First-principles data

Calculations on the Nb_Si defect in quartz (silica) (space group P3221, No. 154) (charge -1, spin 1, about C2 symmetry, nucleus: O with 2 Si at 1.60 to 1.63 Å, 3.52 Å from the atom with the most spin, mean of 2 alike) with HSE06 yield an isotropic ¹⁷O HFCC of -2.95 MHz, a uniaxial hyperfine constant b of the oxygen-17 nucleus (A∥ = a + 2b) of -0.34 MHz, a ¹⁷O quadrupole coupling constant of -5.32 MHz, a quadrupolar asymmetry parameter ηQ of 0.22, a net unpaired spin inside the atomic Voronoi polyhedron of 0.011 electrons and a local s-channel spin population (PAW-sphere projection) of 0.001 electrons. With r²SCAN on HSE06 geometries, we obtain for Mn on Hf's site in monoclinic HfO2 (space group P21/c) (charge +1, spin 2, about C1 symmetry, nucleus: O with 1 Mn at 1.84 Å and 2 Hf at 2.09 to 2.15 Å, 1.84 Å from the atom with the most spin) (remark: the ground state is unsure; in a test radical the isotropic part was over 25% off the all-electron value) an isotropic ¹⁷O HFCC of -1.21 MHz and a uniaxial hyperfine constant b of the oxygen-17 nucleus (A∥ = a + 2b) of 3.13 MHz.